Relaxed structures from a DFT study of the reaction N2O* → N2* + O* on Rh(111) precovered with 1.9 (MeCp) per nm²

They can include metastable forms and reference structures, such as a clean host or a free molecule. Learned potentials proposed many of the starting structures, and made any amorphous part.

A slab (C18H21Rh100), relaxed in rev-vdW-DF2 with the first 50 atoms held:
139
Lattice="13.4753 0 0 -6.7377 11.67 0 0 0 25" pbc="T T F"
Rh 0 1.556 6
Rh 2.695 1.556 6
Rh 5.39 1.556 6
Rh 8.085 1.556 6
Rh 10.78 1.556 6
Rh -1.347 3.89 6
Rh 1.348 3.89 6
Rh 4.043 3.89 6
Rh 6.738 3.89 6
Rh 9.433 3.89 6
Rh -2.695 6.224 6
Rh 0 6.224 6
Rh 2.695 6.224 6
Rh 5.39 6.224 6
Rh 8.085 6.224 6
Rh -4.043 8.558 6
Rh -1.347 8.558 6
Rh 1.348 8.558 6
Rh 4.043 8.558 6
Rh 6.738 8.558 6
Rh -5.39 10.892 6
Rh -2.695 10.892 6
Rh 0 10.892 6
Rh 2.695 10.892 6
Rh 5.39 10.892 6
Rh 1.348 0.778 8.2
Rh 4.043 0.778 8.2
Rh 6.738 0.778 8.2
Rh 9.433 0.778 8.2
Rh 12.128 0.778 8.2
Rh 0 3.112 8.2
Rh 2.695 3.112 8.2
Rh 5.39 3.112 8.2
Rh 8.085 3.112 8.2
Rh 10.78 3.112 8.2
Rh -1.347 5.446 8.2
Rh 1.348 5.446 8.2
Rh 4.043 5.446 8.2
Rh 6.738 5.446 8.2
Rh 9.433 5.446 8.2
Rh -2.695 7.78 8.2
Rh 0 7.78 8.2
Rh 2.695 7.78 8.2
Rh 5.39 7.78 8.2
Rh 8.085 7.78 8.2
Rh -4.043 10.114 8.2
Rh -1.347 10.114 8.2
Rh 1.348 10.114 8.2
Rh 4.043 10.114 8.2
Rh 6.738 10.114 8.2
Rh 0.001 0.019 10.381
Rh 2.697 0.012 10.374
Rh 8.083 0.001 10.372
Rh 10.773 0.002 10.36
Rh 1.349 2.332 10.372
Rh 4.037 2.319 10.385
Rh 6.756 2.323 10.378
Rh 9.422 2.339 10.383
Rh 12.131 2.321 10.378
Rh -2.687 4.675 10.384
Rh 0.002 4.66 10.358
Rh 2.687 4.659 10.363
Rh 5.39 4.658 10.355
Rh 8.092 4.673 10.36
Rh -4.039 7.001 10.372
Rh -1.364 6.993 10.38
Rh 1.342 7.006 10.352
Rh 4.044 7.001 10.356
Rh 6.75 6.998 10.361
Rh -5.373 9.339 10.381
Rh -2.707 9.332 10.374
Rh -0.011 9.348 10.383
Rh 2.693 9.347 10.362
Rh 5.398 9.34 10.355
Rh -1.337 11.661 10.373
Rh 5.377 1.563 12.506
Rh 10.794 1.56 12.513
Rh -1.357 3.899 12.511
Rh 4.07 3.912 12.509
Rh 6.734 3.903 12.514
Rh 9.429 3.877 12.516
Rh 0.014 6.221 12.511
Rh 2.699 6.235 12.524
Rh 5.38 6.223 12.522
Rh 1.348 8.523 12.508
Rh 4.048 8.549 12.521
Rh -1.337 8.569 12.508
Rh 6.706 8.571 12.507
Rh -5.39 10.876 12.507
Rh -2.696 10.893 12.514
Rh 5.378 10.879 12.514
Rh 1.358 3.911 12.589
Rh 8.062 6.222 12.589
Rh 2.705 10.873 12.583
Rh -0.017 1.552 12.73
Rh 2.702 1.555 12.712
Rh 8.092 1.573 12.731
Rh -2.687 6.21 12.725
Rh -4.044 8.567 12.714
Rh -0.006 10.886 12.714
C 1.388 3.391 14.63
C 8.5 6.507 14.63
C 2.247 11.105 14.627
C 6.685 0.013 14.748
C 8.857 0.904 14.702
C 2.037 1.111 14.746
C 0.18 2.547 14.703
C 2.535 2.459 14.698
C 9.835 5.883 14.703
C 8.734 7.966 14.699
C -3.325 8.209 14.746
C 0.866 10.578 14.696
C 0.552 1.157 14.787
C 7.468 1.276 14.791
C -2.623 6.899 14.787
H 9.667 1.541 15.068
H 3.511 2.769 15.076
H -0.777 2.93 15.069
H 9.982 4.863 15.068
H 7.978 8.656 15.078
H 0.648 9.577 15.074
H 2.588 0.265 15.164
H 5.98 2.805 15.19
H 1.428 4.348 15.164
H 7.651 6.064 15.165
H -0.545 7.405 15.167
H -2.867 9.108 15.165
H 3.055 10.592 15.162
H 6.711 10.774 15.188
H -1.06 11.628 15.168
H 12.154 0.296 15.434
H 7.661 3.329 15.435
H -0.954 5.698 15.449
C 13.235 0.125 15.544
C 6.971 2.479 15.546
C -1.331 6.728 15.539
H 0.011 0.175 16.62
H 6.888 2.238 16.622
H -1.491 6.946 16.611
